Simulation summary

Calculations on non-crystalline iron-cobalt-boron-phosphorus (75 at.% Fe, 5 at.% Co, 10 at.% B and 10 at.% P) with DFT (r2SCAN) (remark: a learned potential made the glass) yield a harmonic heat capacity at 100 K of 0.240 J g⁻¹ K⁻¹, a harmonic heat capacity at 150 K of 0.338 J g⁻¹ K⁻¹, a harmonic heat capacity at 200 K of 0.393 J g⁻¹ K⁻¹, a harmonic heat capacity at 250 K of 0.426 J g⁻¹ K⁻¹, a harmonic heat capacity at 300 K of 0.447 J g⁻¹ K⁻¹ and a harmonic heat capacity at 400 K of 0.471 J g⁻¹ K⁻¹.

Calculations on glassy Sb2Te3 with r2SCAN+rVV10 (remark: a learned potential made the glass) yield a harmonic heat capacity at 500 K of 0.197 J g⁻¹ K⁻¹ and a harmonic heat capacity at 600 K of 0.198 J g⁻¹ K⁻¹.

Calculations on glassy (Zr0.35Te0.65)O2 with r2SCAN+rVV10 (remark: a learned potential made the glass) yield a harmonic heat capacity at 500 K of 0.458 J g⁻¹ K⁻¹ and a harmonic heat capacity at 600 K of 0.472 J g⁻¹ K⁻¹.

Calculations on glassy germanium-antimony-selenium (6 at.% Ge, 24 at.% Sb and 70 at.% Se) with r2SCAN+rVV10 (remark: a learned potential made the glass) yield a harmonic heat capacity at 500 K of 0.276 J g⁻¹ K⁻¹ and a harmonic heat capacity at 600 K of 0.278 J g⁻¹ K⁻¹.